DFT results

When a substitutional magnesium impurity at the sodium site (site 1 of 2) in tetragonal NaSe₂ [No. 122] (1 out of 16) is calculated with r2SCAN+D3(BJ) (remark: doubtful), the substitution energy is 0.33 eV.
We ran mBEEF on a substitutional sodium impurity at the calcium site (12-fold site) in trigonal Ca₃Pd₉B₂Sn [No. 164] (1 out of 6) (remark: doubtful: it includes the strain energy of another functional's geometry) and found that its substitution energy is 1.47 eV.
When Cl substituting for S (site 1 of 6) in Cd7HgS6Te2 [P3m1] (1 in 18) is calculated with rev-vdW-DF2 (remark: doubtful: it includes the strain energy of another functional's geometry), the substitution energy is 0.23 eV.
We ran HSE on a substitutional silicon impurity at the tin site in rhombohedral SnGe₁₁ [No. 146] (1 out of 4) and found that its substitution energy is -0.13 eV.
When a substitutional bismuth impurity at the germanium site (site 2 of 4) in tetragonal SnSi₂Ge₃ [No. 115] (1 out of 12) is calculated with r²SCAN, the substitution energy is 1.48 eV.
When a substitutional chlorine impurity at the oxygen site (6-fold site) in tetragonal Ca₁₀Bi₄O₃ [No. 139] (1 out of 6) is calculated with DFT-LDA (remark: doubtful), the substitution energy is 3.91 eV.
We ran r²SCAN on a substitutional gallium impurity at the zinc site in monoclinic Mg₅Ag₅Zn₂ [No. 12] (1 out of 6) and found that its substitution energy is -0.18 eV.
When a substitutional titanium impurity at the hafnium site (site 2 of 2) in monoclinic Sr₃CaHf₄O₁₂ [No. 6] (1 out of 8) is calculated with HSE (remark: doubtful: it includes the strain energy of another functional's geometry), the substitution energy is 1.20 eV.
When a substitutional platinum impurity at the iridium site in rhombohedral SrIrZn₂ [No. 160] (1 out of 8) is calculated with r²SCAN, the substitution energy is -1.17 eV.
When a substitutional tin impurity at the arsenic site in tetragonal Sc₂PAs [No. 123] (1 out of 8) is calculated with optB88-vdW, the substitution energy is 2.82 eV.
When a substitutional boron impurity at the carbon site in MAX-phase Ti₂GaC (1 out of 8) is calculated with PET-OMat-S (machine-learned potential), the substitution energy is 1.33 eV.
We ran LAK on a substitutional palladium impurity at the magnesium site in tetragonal MgAl₂O₄ [No. 141] (1 out of 4) (remark: doubtful: it includes the strain energy of another functional's geometry) and found that its substitution energy is 7.33 eV.
When a substitutional iron impurity at the manganese site (site 2 of 2) in triclinic Rb₂Mn₃O₄ [No. 2] (1 out of 12) is calculated with HSE (remark: not the ground state), the substitution energy is 0.61 eV.
When a substitutional lead impurity at the ruthenium site in TiSi2-type RuAl₂ (1 out of 8) is calculated with PET-OMAD-S (machine-learned potential), the substitution energy is 5.91 eV.
When a substitutional titanium impurity at the zirconium site in tetragonal ZrFe₂ [No. 141] (1-in-8 doping, with -1.5% equibiaxial strain parallel to (001)) is calculated with PET-OMat-S (machine-learned potential), the substitution energy is -0.08 eV.
When a substitutional barium impurity at the strontium site in orthorhombic Sr₂MgPd₃Ge₄ [No. 21] (1 out of 6) is calculated with r²SCAN, the substitution energy is 0.19 eV.